Q: What does r2SCAN+rVV10 give for the reaction HfCp(NMe2)3 → Hf(C5H5)(NMe2)2* + NMe2* (HfCp(NMe2)3 = (cyclopentadienyl)tris(dimethylamido)hafnium) at a full inhibitor layer of butanethiol (bound by BuSH → C4H9* + S* + ½ H2; 2.7 per nm²) on clean W(110) (surface cell area 1.48 nm²) (remark: not checked against measurements; the inhibitors move aside, over an unknown barrier)?
A: The reaction energy from the separated reactants to the adsorbed products is 0.54 eV.

Task: estimate the r2SCAN with HSE06 band edges result for Mo_i in GaP (gallium phosphide) (remark: a lower state may be missing; less sure for a partly filled d or f shell).
Answer: charge-state transition level (+2/+1) referenced to the VBM 0.45 eV, charge-state transition level (+2/+1) under the CBM 1.81 eV, charge-state transition level (+1/0) referenced to the VBM 0.96 eV and charge-state transition level (+1/0) under the CBM 1.30 eV